[ωB97M-V/C-PCM//B3LYP-D4] Si–N bond cleavage by HF together with H3O⁺ in the silicon nitride cluster model Si(NH2)F2-NH2 in aqueous solution, 3 further explicit waters, etchant at 1 mol/L, its parts already together, an alternative to the lowest path found, associative path (remark: this method missed its lab check; rough, as a constrained structure stands in for a saddle; ωB97M-V's Si-N barriers are far below those from measured etch rates): effective activation Gibbs energy at 25 °C (maximum rise above the lowest preceding minimum, reactants included) = 84.7 kJ/mol
[r2SCAN] amorphous In2O3, O atom (bonded to 4 In; 3.53 Å from the defect) at interstitial H (charge -1; as H on metal; nearest metals In at 1.9 Å, In at 2.0 Å, In at 2.9 Å, In at 3.0 Å and In at 3.2 Å) (remark: such values missed their lab check; a learned potential made the glass; usually not the lowest form at this charge; the sign means little, as η is near 1): ¹⁷O quadrupole coupling C_Q (eQV_zz/h) = 1.56 MHz, EFG tensor asymmetry = 0.92
[r2SCAN] oxygen interstitial (O_i) in amorphous Ga-Zn oxide with Ga:Zn = 5:1, charge -2, as an oxide ion, with O bonded to Ga at 1.89 Å, Ga at 1.92 Å, Ga at 2.00 Å (remark: a learned potential made the glass): ω_max of the defect (harmonic, host fixed) = 641 cm-1, Bader charge q_Bader of that O = -1.32 e
[r2SCAN] GaSb (space group F-43m), slip by 1/6[11-2] on (111), in the glide set, with 2×10²⁰ free electrons per cm³ (remark: not checked against measurements): γus (normal relaxation only) = 1126 mJ/m², normalised shear displacement at the peak of the γ-line, out-of-plane relaxation only = 0.5, ideal shear strength (atoms relaxed only normal to the slip plane) = 14.94 GPa, generalized stacking fault energy (GSFE) at the end of the slip path, relaxed only normal to the fault plane = 50.8 mJ/m²
[ωB97M-V/SMD//B3LYP-D4] second transition state in the aqueous cleavage of the Si-N bond of Si(NH2)2(OH)-NHSiH3 (a cluster model of silicon nitride) by acid hydrolysis with H3O⁺, 3 further explicit waters, etchant at 1 mol/L, associative path; at this point: 3 H transfers: Wiberg bond order (WBO) of the silicon–nitrogen bond to the leaving group = 0.75, intrinsic atomic orbital (IAO) charge on the Si center = 1.77 e, IAO partial charge of the leaving nitrogen atom = -1.18 e
[transition-state theory on rev-vdW-DF2//r2SCAN+rVV10] bare Cu(111), reaction [C4H9S]* + AlCl3 → Cl* + [C4H9S]AlCl2* at a full inhibitor layer of butanethiol (bound by BuSH → C4H9S* + ½ H2; 6.1 per nm²), less one molecule per cell,, 1.48 nm² cell, gas at 10 Pa (remark: not checked against measurements; from a constrained structure, not a true saddle; the product can fall back, so it assumes a further step that takes 1 s; the top may be a constrained point on the way into the layer; with estimated vibrations): log10 of the net rate per site in s⁻¹ at 150 °C, for this reaction in the absence of competing ones = -3.2, log10 of the net rate per site in s⁻¹ at 250 °C, for this reaction in the absence of competing ones = -4.9, log10 of the net rate per site in s⁻¹ at 350 °C, for this reaction in the absence of competing ones = -6.1
[B3LYP-D4/C-PCM with 12 explicit outer waters] neutral complex [MoO2(C2H3O2)(C2H4O2)(OH)(H2O)] in water, octahedral, singlet, ligand bound by 2 carboxyl O, protonated at carboxyl O; ligand, in any protonation state: acetate: mean coordination bond length ⟨Mo–O(carboxyl)⟩ = 2.215 Å, mean distance from molybdenum to its oxo oxygen atoms = 1.699 Å, average Mo–OH bond length = 1.914 Å, mean Mo–O(aqua) distance = 2.274 Å, number of hydrogen bonds donated to outer-sphere water molecules = 3, number of hydrogen bonds accepted from outer-sphere water molecules = 5
[HSE06] alpha-GeSe (space group Pnma), interstitial C (remark: a charge may not be stable; a lower state may be missing; a further charge may be stable; this method missed its lab check): most positive stable charge state = 2 e
[a mean-field microkinetic model on r2SCAN+rVV10//rev-vdW-DF2 (worse than guessing on published processes)] three-step RhCp(CO)2/HI/H2 thermal ALD process for Rh on Rh(111), doses: 10 Pa for 2 s then 100 Pa for 10 s then 100 Pa for 10 s, with 5 s purges (remark: this model missed its lab check; the model has no sink for the precursor's carbon, so any that stays limits growth; no sign that the precursor is stable; the slab's lower magnetic state isn't used; the window has gaps): ALD window upper limit (scan range 50–400 °C) = 400 °C
[r2SCAN-D4/SMD//B3LYP-D4] acid hydrolysis of the Ga–P bond in the GaP cluster model Ga(OH)2(H2O)-PH2 by aqueous H3O⁺, no further explicit waters, etchant at 1 mol/L, hydrolysis (remark: this method missed its lab check; includes the metal's uptake of water; the metal may hold too few waters; with so few waters the separated reactants lie too high, so the etchant seems too reactive): Gibbs free energy of the reactant complex relative to the separated reactants at 25 °C = -63.6 kJ/mol, Gibbs energy of the first transition state relative to the separated reactants (2 H transfers, 25 °C) = 1.6 kJ/mol, G_rel of the intermediate (bond retained, no new ligand but H₂O on the metal, T = 25 °C, isolated reactants as zero) = -53.3 kJ/mol, ΔG(isolated reactants → transition state 2) for cleavage of the Ga–P bond at 25 °C = -39.9 kJ/mol, Gibbs free energy change from the separated reactants to the product complex at 25 °C = -46.0 kJ/mol
[r2SCAN on HSE06 geometries] InGaZnO4 (space group P2/m), N on O's site next to a vacancy of Zn, Ga and Zn ordered in rows, charge -2, spin 1/2, on the O site with 2 Ga and 2 Zn at a mean 2.03 Å, about Cs symmetry, nucleus: Zn with 1 N at 1.95 Å and 4 O at 2.00 to 2.15 Å, 1.95 Å from the atom with the most spin (remark: the isotropic part lacks core polarization): ⁶⁷Zn Fermi contact parameter a = -32.9 MHz, b(⁶⁷Zn) (hyperfine convention A∥ = a + 2b) = -1.51 MHz
[rev-vdW-DF2//r2SCAN+rVV10] initially bare Al(111), after adsorbing 4.8 H per nm², 0.83 nm² cell (remark: a rebuilt layer, which a real surface needn't reach; r2SCAN+rVV10 missed its lab check on level shifts): E_vac − EF = 4.44 eV, work-function difference, modified minus unmodified surface = 0.20 eV
[dielectric-dependent r2SCAN hybrid on r2SCAN geometries] AlN (space group P63mc), Al vacancy at the threading edge (a-type) dislocation, Burgers vector 1/3⟨11-20⟩, line along [0001], glide plane (1-100), core structure: 4 ring, one defect per 10.0 Å of line (remark: the same calculation in r2SCAN missed its lab check in Si; may include the metastable core's own relaxation): segregation energy from the bulk (charge state -2) to the dislocation core (charge state -1), Fermi level at mid-gap, sign chosen so that positive means attraction = 4.64 eV
[ωB97M-V//ωB97X-D3(BJ)] gas-phase dissociative ionization e⁻ + Cu(CNMe) → Cu + CNMe⁺ + 2 e⁻, CNMe: methyl isocyanide (remark: not checked against measurements): thermodynamic threshold energy at 0 K = 12.09 eV
[r2SCAN+rVV10] H-terminated Si(110) (one H per surface Si atom), etch step (*Si)(*SiH)SiF2 + HF(g) → (*Si)SiF3 + *SiH2 (HF breaking the Si-Si chain bond; once the site has reacted with 1 HF), 1.25 nm² cell: barrier ZPE correction (referenced to the adsorbed initial state) = -0.11 eV, zero-point energy correction to the TS energy with respect to the isolated reactants = -0.05 eV, zero-point vibrational energy (ZPVE) correction to the pre-reaction adsorption energy = 0.06 eV, ΔZPE of reaction, from isolated reactants to product = 0.06 eV
[harmonic transition-state theory on RPBE//rev-vdW-DF2] the reaction Ru(C6H6)(chd)* → Ru(cyclo[CCHCHCHCHCH])(chd)* + H* on Ru(0001) precovered with 7.5 NH per nm², 1.59 nm² cell, chd: 1,3-cyclohexadiene (remark: may be too fast, as any rise to the separated fragments isn't counted; the reactant is unbound in this method, so this means little): decadic logarithm of the forward rate coefficient in s⁻¹ at 200 °C = -1.8, decadic logarithm of the forward rate coefficient in s⁻¹ at 300 °C = 0.6, decadic logarithm of the forward rate coefficient in s⁻¹ at 400 °C = 2.3
[HSE06 ΔSCF on r2SCAN+rVV10 geometries] hydroxyl-covered monoclinic HfO2(-111) with OH densities of 2.3 nm⁻² (terminal) and 2.3 nm⁻² (bridging), surface O atom (bonded to 3 Hf, and to Mo of the adsorbate; 1.1 Å below the adsorbate-free surface's top heavy atom) beside the adsorbed product of the step O-H* + MoF6 → O-MoF5* + HF, coverage 0.76 per nm² (remark: its lab check passed, but had no case like this; the product may have lower forms): O 1s BE (vs. E_vac of the adsorbate-free surface, one-point calibration to experiment) = 535.87 eV, O 1s CLS relative to the substrate component = 0.67 eV
[r2SCAN+rVV10] one Y adatom on free-standing graphene with a H-saturated four-atom hole (one C and its three neighbours removed), one H per each of 6 edge atoms, where it lands: Y Bader charge = 1.52 e, Hirshfeld atomic spin moment, Y = 0.70 Bohr magnetons, net magnetic moment (spin) = 1 Bohr magnetons, d_min(Y–H) = 2.28 Å, d_min(Y–C) = 2.53 Å
[HSE06] charge-compensated Cr-doped tetragonal Hf0.5Zr0.5O2 (P42/nmc) with Cr on 18.8% of cation sites and vacancies on 4.69% of O sites, stress-free, one quasi-random Hf13Zr13Cr6O61 cell (remark: not checked against measurements; the tetragonal cell is distorted, and is tetragonal only on average): mean optical dielectric constant = 4.54
[RPBE + transition-state theory with r2SCAN vibrations] OsSi (space group Pm-3m), 0.2 at.% excess Os (remark: the same calculation in r2SCAN missed its lab check on diffusion in compounds; a lower path may exist): diffusion activation energy Q of Si for net transport, not tracer diffusion, at 300 °C = 1.88 eV, log₁₀ of the Si diffusivity for net mass transport (not the tracer diffusivity) in cm²/s at 100 °C = -28.9, log₁₀ of the Si diffusivity for net mass transport (not the tracer diffusivity) in cm²/s at 300 °C = -20.1, log₁₀ of the Si diffusivity for net mass transport (not the tracer diffusivity) in cm²/s at 400 °C = -17.6
[r2SCAN] D513 Cu2Al3(11-20) with a flat, clean surface, 142 Å² surface cell: Δd12/d12 = 1.4 %
[r2SCAN+rVV10] perovskite cell of 8 SrTiO3 units with co-substitution of 1 Ti by Zn and 2 Sr by La, lowest arrangement found, stress-free, space group P1, pseudocubic axes a ≤ b ≤ c (remark: not checked against measurements): cell length a = 3.899 Å, unit-cell edge length b = 3.901 Å, unit-cell edge length c = 3.927 Å, volume per formula unit = 59.73 Å³, mean bridging-anion bond angle between neighbouring octahedra = 166.9 degrees, largest absolute difference between a cell angle and 90° = 0.2 degrees
[rev-vdW-DF2//r2SCAN+rVV10] amorphous Ta2O5 with 4.7 OH per 100 Å² of surface, reaction O-H* + HfCl4 → O-HfCl3* + HCl at a full inhibitor layer of trimethoxy(propyl)silane (bound by Si(nPr)(OMe)3 + H* → SiC5H13O2* + CH4O; 1.6 per nm²), 1.27 nm² cell (remark: not checked against measurements; one patch of a glass that a learned potential made; the slab has a lower form): TS energy relative to separated reactants = -0.57 eV, ΔE‡ (from the adsorbed state) = 0.69 eV, change in transition-state energy due to the inhibitor (inhibited − uninhibited, most favorable site on each) = 0.57 eV, final-state energy with products adsorbed, relative to reactants at infinite separation = -0.94 eV, E(separated products) − E(separated reactants) = -0.63 eV
[r2SCAN] Si adatom on the ThSi2-type LaSi2(112) surface with Si termination, ideal cut, lowest-energy termination (remark: not checked against measurements; a lower path may exist; this ideal face wouldn't be stable in equilibrium): hop-rate prefactor along [-110] (Vineyard, harmonic approximation) = 6.0 THz, imaginary frequency of the transition state for diffusion along [-110] (absolute value) = 3.9 THz